{"compound": "cobalt zinc silicide (Co4ZnSi3)", "space_group": "R3", "method": "TM", "electronic density of states near the Fermi level (within about 0.4 eV) [states/eV per atom]": 0.469, "spin polarization P close to the Fermi level [%]": -20.18, "largest local spin magnetic moment μ_spin [Bohr magnetons]": 0.602}
{"compound": "InGaSSe2", "space_group": "R3m", "method": "r2SCAN+D3(BJ)", "calculated smallest direct gap [eV]": 0.988}
{"compound": "Mn-Co-Al compound Mn2CoAl", "space_group": "F-43m", "system": "Sb(Al), dopant: Sb, 25%", "method": "DFT-r2SCAN", "length of lattice vector a [angstrom]": 5.997, "⟨d⟩ from the doped site to its 8 NNs [angstrom]": 2.670, "relative variation of the volume per atom [%]": 4.658}
{"compound": "Sc4STe5", "space_group": "C2/m", "system": "(010) surface, 7.8 Å film", "method": "HSE03", "calculated energy gap [eV]": 0.64}
{"compound": "Ta-Nb-Co-Cu compound TaNb3Co6Cu2", "space_group": "Cm", "system": "O(i)^{0}, 36-atom supercell", "method": "HISS", "electronic density of states near the Fermi level (within about 0.4 eV) [states/eV per atom]": 0.501}
{"compound": "Mo-Al compound Mo5Al3", "space_group": "I4/mcm", "system": "(001) surface plane, slab thickness = 6.6 Å", "method": "DFT-r2SCAN", "E_vac − EF [eV]": 4.69}
{"compound": "Hf2SnGeO8", "space_group": "Pmmm", "method": "HSE06@PBE", "calculated largest Eg near the Fermi energy [eV]": 3.736, "calculated HOMO-LUMO energy gap ΔEHL [eV]": 3.736}
{"compound": "scandium manganese carbide (ScMn2C2)", "space_group": "Fddd", "method": "MACE-MPA-0 (machine-learned potential)", "enthalpy of formation [eV/atom]": -0.38}
{"compound": "Ca-Y-Pt compound Ca3YPt4", "space_group": "I4/mmm", "system": "Ca(Y)^{0}, 32-atom supercell", "method": "DFT-r2SCAN", "electronic density of states near the Fermi level (within about 0.4 eV) [states/eV per atom]": 0.261}
{"compound": "lanthanum ruthenium germanide (LaRuGe3)", "space_group": "I4mm", "method": "DFT-HSE06", "electronic density of states near the Fermi level (within about 0.2 eV) [states/eV per atom]": 0.303}
{"compound": "lutetium manganese ruthenium silicide (LuMnRuSi2)", "space_group": "I-4m2", "method": "DFT-PBEsol", "stiffness matrix element C13 [GPa]": 114.5, "stiffness matrix element C33 [GPa]": 266.5, "stiffness matrix element C44 [GPa]": 87.76, "largest local spin magnetic moment μ_spin [Bohr magnetons]": 2.426, "Poisson's ratio (Voigt–Reuss–Hill average)": 0.288, "longitudinal wave velocity of the polycrystalline aggregate [km/s]": 5.645}
{"compound": "AuCu2", "space_group": "I4/mmm", "method": "DFT-PBEsol", "volume [Å^3/atom]": 13.3}
{"compound": "Zr-Co-Pt compound ZrCoPt2", "space_group": "I4/mmm", "method": "PBEsol+DMFT", "max. long-lived d moment (PM state) [Bohr magnetons]": 1.209, "max. d-shell μ_inst [Bohr magnetons]": 1.707, "m*/m_band": 3.197}
{"compound": "Ba2LaTaO6", "space_group": "R-3", "system": "K substituting for La, 1 in 4", "method": "r2SCAN+D3(BJ)-ATM", "net μ_spin per cell [Bohr magnetons]": 2, "largest local spin magnetic moment μ_spin [Bohr magnetons]": 0.152}
{"compound": "Cu2HgGeSe2Te2", "space_group": "Fmm2", "system": "(110) surface, 11.9 Å film", "method": "DFT (LDA)", "remark": "doubtful: the gap is so narrow that the bands may be crossed or inverted", "calculated energy gap [eV]": 0.02}
{"compound": "bcc Ta", "system": "Pd(Ta), substituted fraction x = 1/32", "method": "DFT-HSE06", "remark": "doubtful", "electronic density of states near the Fermi level (within about 0.4 eV) [states/eV per atom]": 0.979}
{"compound": "yttrium cobalt nickel telluride (Y6CoNiTe2)", "space_group": "Pm", "method": "DFT-PBEsol", "volume [Å^3/atom]": 24.9}
{"compound": "yttrium molybdenum nitride (YMoN3)", "space_group": "Ama2", "system": "(100) surface plane, slab thickness = 3.7 Å", "method": "DFT-r2SCAN", "ionisation energy [eV]": 4.49}
{"compound": "InGa6As6Sb", "space_group": "Cm", "system": "V(Ga)^{0} (site 3 of 6), 42-atom supercell", "method": "DFT (LDA)", "remark": "doubtful", "net μ_spin per cell [Bohr magnetons]": 0.240, "largest local spin magnetic moment μ_spin [Bohr magnetons]": 0.062}
{"compound": "potassium silver zirconium telluride (K2Ag2ZrTe4)", "space_group": "C222", "method": "BLYP", "hole effective mass (harmonic mean over directions) [m₀]": 0.765}
{"compound": "aluminum tin sulfide (AlSnS2)", "space_group": "I4/mcm", "system": "(100) surface plane, slab thickness = 3.9 Å", "method": "DFT (LDA)", "surface energy σ [J/m^2]": 0.38}
{"compound": "V-Fe-Pt-Ni compound V2Fe2PtNi3", "space_group": "I4mm", "method": "DFT-PBEsol", "electronic density of states near the Fermi level (within about 0.4 eV) [states/eV per atom]": 0.920, "spin polarization P close to the Fermi level [%]": -7.90, "largest local spin magnetic moment μ_spin [Bohr magnetons]": 2.565}
{"compound": "pyrite-type PdSe2", "system": "Mg(Pd), substituted fraction x = 1/8", "method": "DFT-r2SCAN", "substitutional energy [eV]": -1.66}
{"compound": "tungsten molybdenum silicide (WMo4Si3)", "space_group": "I4/mcm", "system": "(101) surface plane, slab thickness = 8.7 Å", "method": "MVS", "electronic density of states near the Fermi level (within about 0.2 eV) [states/eV per atom]": 0.740}
{"compound": "Ti4CoZn3", "space_group": "P4/mmm", "system": "(110) surface, 10.7 Å film", "method": "SOGGA", "electronic density of states near the Fermi level (within about 0.2 eV) [states/eV per atom]": 0.891, "spin polarization P close to the Fermi level [%]": 3.24, "largest local spin magnetic moment μ_spin [Bohr magnetons]": 0.863}
{"compound": "Y-Rh-Sn compound YRh2Sn", "space_group": "P6_3/mmc", "system": "Sb(Sn), substituted fraction x = 1/8", "method": "HSE12", "electronic density of states near the Fermi level (within about 0.4 eV) [states/eV per atom]": 0.437}
{"compound": "lithium calcium antimonide (LiCaSb)", "space_group": "Pnma", "system": "(001) surface plane, slab thickness = 12.3 Å", "method": "DFT (LDA)", "E_vac − E_CBM [eV]": 2.09}
{"compound": "anticotunnite Mg2Si", "system": "(010) surface plane, slab thickness = 6.3 Å", "method": "DFT-HSE06", "electronic density of states near the Fermi level (within about 0.2 eV) [states/eV per atom]": 0.194}
{"compound": "Hf-Pd-Ag compound HfPd2Ag", "space_group": "P4/mmm", "system": "(110) surface plane, slab thickness = 7.2 Å", "method": "N12", "remark": "doubtful: it includes the strain energy of another functional's geometry", "surface energy σ [J/m^2]": 1.49}
{"compound": "Ti7CN6", "space_group": "C2/m", "system": "V(Ti)^{0} (site 3 of 4), 42-atom supercell", "method": "HSEsol", "electronic density of states near the Fermi level (within about 0.4 eV) [states/eV per atom]": 0.246}
{"compound": "Ni5Ga2Sb", "space_group": "I4/mmm", "system": "(100) surface, 5.6 Å film", "method": "DFT (LDA)", "remark": "doubtful: it includes the strain energy of another functional's geometry", "surface energy σ [J/m^2]": 1.83}
{"compound": "Mg4Se3S", "space_group": "Pm-3m", "method": "DFT-PBEsol", "average ε∞": 6.319, "direction-averaged n(0)": 2.514, "birefringence (ne − no)": 0.000}